Simulation summary

Within r2SCAN meta-GGA, intermetallic Gd₄PtGa₁₂ in No. 229 is found to have a formation energy of -0.66 eV/atom.